- otherwise hydrogen-covered Si0.75Ge0.25(001)-(2×1) surface, reaction SiHCl3(g) → SiHCl2* + Cl* (dissociative adsorption) at the two atoms of one dimer (bare Si and bare Si), A = 2.41 nm² per surface cell: transition-state theory on HSE06-D3(BJ)//r2SCAN+rVV10 (remark: r2SCAN+rVV10 missed its lab check on barriers; one random arrangement of the alloy) lg(k/s⁻¹), adsorbed state → TS, at 800 °C 11.1, lg(k/s⁻¹), adsorbed state → TS, at 1000 °C 11.2
- 2×1-reconstructed Si(001) with rebonded SB steps and no spectator adsorbates, reaction CH3* + H* → CH4(g) (recombinative desorption) at the two atoms of the upper terrace's last dimer (Si-CH3 and Ge-H), A = 4.73 nm² per surface cell: transition-state theory on HSE06-D3(BJ)//r2SCAN+rVV10 (remark: r2SCAN+rVV10 missed its lab check on barriers; a structure isn't fully relaxed; its electronic state is in doubt; the steps were kept buckled, though a level form with spins is lower in some methods) log k (base 10, s⁻¹), 400 °C -5.0, log k (base 10, s⁻¹), 600 °C -0.8, log k (base 10, s⁻¹), 800 °C 1.9, log k (base 10, s⁻¹), 1000 °C 3.8
- hydroxylated (0001) surface of wurtzite-type ZnO, bearing 5.6 bridging OH groups per square nanometre, reaction O-ZnEt* → O-ZnH* + CH2=CH2 (β-hydride elimination; following O-H* + ZnEt2 → O-ZnEt* + C2H6; the grafted Zn is bonded to one O and one OH of the surface), A = 1.08 nm² per surface cell: transition-state theory on ωB97M-V//r2SCAN+rVV10 (remark: not checked against measurements; the polar slab has an unscreened field) log k (base 10, s⁻¹), 100 °C -12.4, log k (base 10, s⁻¹), 200 °C -7.2, log k (base 10, s⁻¹), 300 °C -3.8, log k (base 10, s⁻¹), 400 °C -1.4
- clean (100) surface of TiN, reaction MoO2Cl* → MoO2* + Cl* (further dissociation; following MoO2Cl2 → MoO2Cl* + Cl*; the grafted Mo is bonded to one N and one Ti of the surface), A = 1.16 nm² per surface cell: transition-state theory on RPBE//r2SCAN+rVV10 (remark: not checked against measurements; other bonds change too) log k (base 10, s⁻¹), 100 °C -2.9, log k (base 10, s⁻¹), 200 °C 0.5, log k (base 10, s⁻¹), 300 °C 2.7, log k (base 10, s⁻¹), 400 °C 4.2
- Si(111), with one H on each top Si atom, etch step (*Si)GeF3 + HF(g) + H2O(g) → *SiH + GeF4(g) + H2O(g) (HF breaking the last Ge-Si back bond, with H2O as the proton's relay), 1.15 nm² cell: transition-state theory on ωB97M-V//r2SCAN+rVV10 with a CCSD(T) cluster correction (remark: r2SCAN+rVV10 missed its lab check on barriers) log10 of the rate coefficient in s⁻¹ for crossing the activation barrier from the adsorbed state, 25 °C -26.3, log10 of the rate coefficient in s⁻¹ for crossing the activation barrier from the adsorbed state, 250 °C -10.3, log10 of the rate coefficient in s⁻¹ for crossing the activation barrier from the adsorbed state, 600 °C -1.8
- Ge(110):H (1 H per top Ge), etch step (*Ge)(*GeH)GeF2 + HF(g) + H2O(g) → (*Ge)GeF3 + *GeH2 + H2O(g) (HF breaking the Ge-Ge chain bond, with H2O as the proton's relay; once the site has reacted with 1 HF), simulation cell of 1.36 nm²: transition-state theory on HSE06-D3(BJ)//r2SCAN+rVV10 with a ωB97M-V cluster correction (remark: r2SCAN+rVV10 missed its lab check on barriers) log₁₀[k(25 °C)/s⁻¹] for reaction from the adsorbed complex -18.7, log₁₀[k(250 °C)/s⁻¹] for reaction from the adsorbed complex -5.9, log₁₀[k(600 °C)/s⁻¹] for reaction from the adsorbed complex 0.9
- 4H-polytype SiC(11-20) otherwise covered by H, reaction SiH3* → SiH2* + H* (decomposition of an adsorbed fragment; the group's H moves to a surface C atom that is bonded to its site) at two bonded surface atoms (Si-SiH3 and bare C), A = 1.07 nm² per surface cell: transition-state theory on r2SCAN+rVV10 (remark: this method missed its lab check on barriers) log k (base 10, s⁻¹), 1100 °C 8.8, log k (base 10, s⁻¹), 1350 °C 9.5, log k (base 10, s⁻¹), 1600 °C 9.9
- amorphous SiO2 with 4.1 OH per nm², reaction O-H* + O-SiH3* → (O)2SiH2* + H2 (later ligand exchange; following O-H* + SiH3(NiPr2) → O-SiH3* + HNiPr2; the grafted Si is bonded to one O of the surface), 1.45 nm² cell: transition-state theory on ωB97M-V//r2SCAN+rVV10 (remark: r2SCAN+rVV10 missed its lab check on barriers; one patch of a glass that a learned potential made) log k (base 10, s⁻¹), 100 °C -6.4, log k (base 10, s⁻¹), 200 °C -2.7, log k (base 10, s⁻¹), 300 °C -0.4, log k (base 10, s⁻¹), 400 °C 1.3
- clean GaN(11-20), reaction Al (adatom) + Ga (top layer) → Al (top layer) + Ga (adatom) (an adatom's exchange into the top layer), 1.14 nm² cell: transition-state theory on RPBE//r2SCAN+rVV10 (remark: not checked against measurements; its electronic state is in doubt) log k (base 10, s⁻¹), 700 °C 6.8, log k (base 10, s⁻¹), 900 °C 7.8, log k (base 10, s⁻¹), 1100 °C 8.6
- H-terminated In0.5Ga0.5P(001)-(2×2), reaction Mg(C5H5)2(g) + H* → MgC5H5* + C5H6(g) (exchange with a surface group; the molecule's C atom bonds to the surface group's H atom, and the rest of the molecule stays on the surface) at a surface P atom, 1 H atom per dimer, A_cell = 1.28 nm²: transition-state theory on rev-vdW-DF2//r2SCAN+rVV10 (remark: not checked against measurements; one random arrangement of the alloy; the products lie above the transition state) lg(k/s⁻¹), adsorbed state → TS, at 400 °C 8.6, lg(k/s⁻¹), adsorbed state → TS, at 550 °C 9.3, lg(k/s⁻¹), adsorbed state → TS, at 700 °C 9.9
- H-covered Si(001)-2×1, with one As atom in the nearest like top site that isn't bonded to the site, reaction H* + H* → H2(g) (recombinative desorption) at neighbouring atoms of two dimers in one row (Si-H and Si-H), no H bonded to As, surface unit cell of 2.36 nm²: transition-state theory on HSE06-D3(BJ)//r2SCAN+rVV10 (remark: r2SCAN+rVV10 missed its lab check on barriers) log k (base 10, s⁻¹), 400 °C -3.0, log k (base 10, s⁻¹), 600 °C 0.9, log k (base 10, s⁻¹), 800 °C 3.4, log k (base 10, s⁻¹), 1000 °C 5.1
- hydroxylated monoclinic ZrO2(-111) with 4.5 bridging OH/nm², reaction O-H* + AlMe2Cl → O-AlMeCl* + CH4 (first ligand exchange), A = 1.33 nm² per surface cell: transition-state theory on ωB97M-V//r2SCAN+rVV10 (remark: r2SCAN+rVV10 missed its lab check on barriers; a lower path may exist) lg(k/s⁻¹), adsorbed state → TS, at 100 °C 3.8, lg(k/s⁻¹), adsorbed state → TS, at 200 °C 5.8, lg(k/s⁻¹), adsorbed state → TS, at 300 °C 7.1, lg(k/s⁻¹), adsorbed state → TS, at 400 °C 8.0